First-principles data

crystal  symmetry  expt.  theory  remark  formation energy [eV per atom]
HgPb<sub>3</sub>S<sub>3</sub>Se  #47  -  mBEEF  -  -0.36
SrMgTe<sub>2</sub>  #166  -  HSE06  -  -1.42
BaScCu<sub>2</sub>Si<sub>2</sub>  #164  -  HSE06  -  -0.53
Rb<sub>3</sub>TaSe<sub>2</sub>Po<sub>2</sub>  #42  -  r2SCAN+D3(BJ)-ATM  -  -1.03
HfAu<sub>2</sub>Al  #225  -  PET-OMAD-S (machine-learned potential)  -  -0.54
W2RuPt  P4/mmm  -  PET-MAD-S 1.6 (machine-learned potential)  -  -0.17
La<sub>2</sub>AgCu  #38  -  MS1  -  -0.22
V<sub>2</sub>CO  #160  -  r²SCAN  -  -1.30
Pb<sub>3</sub>SrNb<sub>2</sub>O<sub>9</sub>  #164  -  HSE06  -  -2.11
MgCd4Se2Te3  I-4m2  -  SevenNet-0 (machine-learned potential)  -  -0.66
InSb2Te  P-1  -  LDA  doubtful: it includes the strain energy of another functional's geometry  -0.11
Pt<sub>5</sub>Sn<sub>2</sub>  #123  -  GGA-PBEsol  -  -0.37
CsNaS  #129  -  PET-OMAD-S+D3(BJ) (machine-learned potential)  -  -1.27
Sc<sub>5</sub>Co<sub>4</sub>Pt  #123  -  PET-OMat-S (machine-learned potential)  -  -0.53
ordered Zn<sub>0.5</sub>Cd<sub>0.5</sub>Se<sub>0.75</sub>Te<sub>0.25</sub>  #6  -  PET-OMat-S (machine-learned potential)  -  -0.57
TiCoS<sub>2</sub>  #162  -  r2SCAN+rVV10  -  -1.15
W<sub>2</sub>IrRh<sub>5</sub>  #38  -  optB88-vdW  doubtful: it includes the strain energy of another functional's geometry  -0.29
Cu2TeF6  P-31m  -  GGA-PBEsol  -  -1.48
TaNi2Si2  I4/mmm  -  LDA  -  -0.59
CuSnAsTe  #160  -  vdW-DF-cx  doubtful: it includes the strain energy of another functional's geometry  -0.05
K<sub>2</sub>SF<sub>4</sub>Cl<sub>2</sub>  #87  -  mBEEF  -  -1.87
TaPb<sub>2</sub>CGe<sub>2</sub>  #119  -  HSE06  -  1.06
Na<sub>6</sub>AsPS<sub>8</sub>  #6  -  rVV10  doubtful: it includes the strain energy of another functional's geometry  -0.88
CuGeAsTe  #160  -  r2SCAN+D3(BJ)-ATM  -  -0.04
mercury(II) fluoride (HgF<sub>2</sub>)  #62  HgF2 (Fm-3m): formation enthalpy -405 kJ/mol, or -1.4 eV/atom (298 K)  r²SCAN  -  -1.60
LiIrAs<sub>2</sub>O<sub>6</sub>  #146  -  r2SCAN+rVV10  -  -1.26
TlClBr<sub>2</sub>  #1  -  SOGGA11  doubtful: it includes the strain energy of another functional's geometry  -0.46
Rb2PdH6  Fm-3m  -  GGA-PBEsol  -  -0.28
ordered Cs<sub>3</sub>Au<sub>2</sub>Br<sub>0.5</sub>Cl<sub>0.5</sub>  #139  -  r²SCAN  -  -0.97
ordered Hg<sub>0.4</sub>Zn<sub>0.6</sub>S<sub>0.6</sub>Se<sub>0.4</sub>  #160  -  GGA-PBEsol  -  -0.49
Hf<sub>3</sub>NbAl<sub>2</sub>C<sub>2</sub>  #156  -  PET-MAD-S 1.6 (machine-learned potential)  -  -0.75
potassium hexafluorotantalate (KTaF<sub>6</sub>)  #166  -  HSE06  doubtful: it includes the strain energy of another functional's geometry  -3.37